DFT results

Compound, Symmetry, Case, Theory, Remark, Ionization energy [eV]
zinc-blende SiGe, F-43m, "(110) surface, 9.8 Å film, hydrogen-capped", LDA, -, 4.62
orthorhombic Lu₂Se₃(010) surface, No. 71, 5.5-Å-thick slab, PBE0@PBE, -, 6.72
tetragonal Ga₂AlPAs₂(100) surface, No. 119, 7.9-Å-thick slab, PBE+D3, -, 5.20
orthorhombic LaSO(110) surface, No. 64, 10.7-Å-thick slab, r2SCAN, -, 3.81
AlBN₂, -, atomically thin sheet, PBE+D3, -, 5.58
HfZrSn₂N₄Cl₄, -, atomically thin sheet, PBEsol, -, 7.03
monoclinic SnSSe, No. 8, "atomically thin sheet, thickness of 2 layers", r2SCAN+D3(BJ), doubtful, 6.37
hexagonal LiBC(112̄0) surface, No. 194, 6.9-Å-thick slab, PBEsol, -, 4.44